First-principles data

β-Y2Si2O7
functional: PBEsol
mean interatomic distance between yttrium and its 6 nearest neighbouring atoms: 2.258 Å

Y5InN6 [C2/m]
functional: PBE
mean interatomic distance between yttrium and its 6 nearest neighbouring atoms: 2.435 Å

monoclinic Y2GeSiO7 [Cm]
functional: PBE
mean interatomic distance between yttrium and its 6 nearest neighbouring atoms: 2.287 Å

Sc3YGaN5 [Cmcm]
functional: PBEsol
mean interatomic distance between yttrium and its 6 nearest neighbouring atoms: 2.301 Å

orthorhombic LaY2Se3 [Immm]
functional: PBEsol
mean interatomic distance between yttrium and its 6 nearest neighbouring atoms: 2.873 Å

monoclinic YInSc3N5 [Cm]
functional: PBEsol
mean interatomic distance between yttrium and its 6 nearest neighbouring atoms: 2.346 Å
mean interatomic distance between indium and its 6 nearest neighbouring atoms: 2.342 Å

triclinic YScGeSiO7 [P1]
functional: PBEsol
mean interatomic distance between yttrium and its 6 nearest neighbouring atoms: 2.274 Å

YInSc8Ga2N12 [C2/m]
functional: r2SCAN
mean interatomic distance between yttrium and its 6 nearest neighbouring atoms: 2.304 Å
mean interatomic distance between indium and its 6 nearest neighbouring atoms: 2.268 Å

Y3GaSc6N10 [Pm]
functional: PBEsol
mean interatomic distance between yttrium and its 6 nearest neighbouring atoms: 2.340 Å
mean interatomic distance between gallium and its 6 nearest neighbouring atoms: 2.285 Å

YInScAlN4 [P2/m]
functional: PBE
mean interatomic distance between yttrium and its 6 nearest neighbouring atoms: 2.392 Å
mean interatomic distance between indium and its 6 nearest neighbouring atoms: 2.333 Å

monoclinic Y2GaSc9N12 [C2/m]
functional: PBE
mean interatomic distance between yttrium and its 6 nearest neighbouring atoms: 2.342 Å
mean interatomic distance between gallium and its 6 nearest neighbouring atoms: 2.276 Å